Calculated properties

* Li$_2$MgSiS$_4$ (P1): DFT-r2SCAN E$_{onset}$ (α = 10 μm⁻¹) 4.343 eV, reflectivity R(λ = 589 nm) 13.81 %, real part of the complex refractive index at 589 nm 2.183, k at 589 nm 0.000, real part of the complex refractive index at 193 nm 2.552, k at 193 nm 1.277
* PtZr$_2$S$_6$ (P$\bar{3}$1m): rev-vdW-DF2 E$_{onset}$ (α = 10 μm⁻¹) 1.392 eV, reflectivity R(λ = 589 nm) 40.04 %, real part of the complex refractive index at 589 nm 3.482, k at 589 nm 1.772, real part of the complex refractive index at 193 nm 1.838, k at 193 nm 1.540
* Mg$_2$LuYP$_2$O$_2$ (P2/m): DFT-HSE06 E$_{onset}$ (α = 10 μm⁻¹) 4.160 eV, reflectivity R(λ = 589 nm) 20.04 %, real part of the complex refractive index at 589 nm 2.621, k at 589 nm 0.000, real part of the complex refractive index at 193 nm 2.001, k at 193 nm 2.735
* monoclinic BiSrO$_3$, -1.5% (010) biaxial strain: DFT-r2SCAN E$_{onset}$ (α = 10 μm⁻¹) 1.426 eV, reflectivity R(λ = 589 nm) 10.49 %, real part of the complex refractive index at 589 nm 1.613, k at 589 nm 0.617, real part of the complex refractive index at 193 nm 2.191, k at 193 nm 1.249
* AlCuS$_2$ (R3m): DFT-HSE06 E$_{onset}$ (α = 10 μm⁻¹) 3.068 eV, reflectivity R(λ = 589 nm) 20.22 %, real part of the complex refractive index at 589 nm 2.633, k at 589 nm 0.036, real part of the complex refractive index at 193 nm 2.829, k at 193 nm 1.221; vs experiment: AlCuS2 (chalcopyrite, I-42d): refractive index 2.4
* wolframite InTaO4 (P2/c), +1% biaxial strain in the (010) plane: DFT-r2SCAN E$_{onset}$ (α = 10 μm⁻¹) 4.630 eV, reflectivity R(λ = 589 nm) 14.01 %, real part of the complex refractive index at 589 nm 2.196, k at 589 nm 0.000, real part of the complex refractive index at 193 nm 2.184, k at 193 nm 1.484
* Be6CdHgTe8 (F-43m): DFT-HSE06 E$_{onset}$ (α = 10 μm⁻¹) 3.393 eV, reflectivity R(λ = 589 nm) 23.26 %, real part of the complex refractive index at 589 nm 2.862, k at 589 nm 0.059, real part of the complex refractive index at 193 nm 2.196, k at 193 nm 2.803
* Hg$_3$Mg$_2$S$_5$ (I$\bar{4}$m2): TASK E$_{onset}$ (α = 10 μm⁻¹) 2.907 eV, reflectivity R(λ = 589 nm) 20.48 %, real part of the complex refractive index at 589 nm 2.623, k at 589 nm 0.260, real part of the complex refractive index at 193 nm 1.851, k at 193 nm 0.323
* Ag$_3$PO$_4$ (P$\bar{4}$3n), +0.75% (001) biaxial strain: DFT-HSE06 E$_{onset}$ (α = 10 μm⁻¹) 5.163 eV, reflectivity R(λ = 589 nm) 8.650 %, real part of the complex refractive index at 589 nm 1.833, k at 589 nm 0.009, real part of the complex refractive index at 193 nm 2.160, k at 193 nm 0.456; vs experiment: unstrained Ag3PO4 (cubic H2_1, P-43n): refractive index 1.975 (at 589 nm)
* SnMgS$_2$ (P4/nmm), fixed MgSnSe$_2$ cell: DFT-HSE06 (remark: doubtful) E$_{onset}$ (α = 10 μm⁻¹) 1.991 eV, k at 589 nm 0.780
* InSeO3F (P-1): MS-B86bl E$_{onset}$ (α = 10 μm⁻¹) 4.648 eV, reflectivity R(λ = 589 nm) 9.909 %, real part of the complex refractive index at 589 nm 1.919, k at 589 nm 0.000, real part of the complex refractive index at 193 nm 2.072, k at 193 nm 0.903
* Ag$_3$K$_3$SbAs (R3m): HISS E$_{onset}$ (α = 10 μm⁻¹) 2.380 eV, reflectivity R(λ = 589 nm) 30.62 %, real part of the complex refractive index at 589 nm 3.468, k at 589 nm 0.179, real part of the complex refractive index at 193 nm 0.949, k at 193 nm 1.382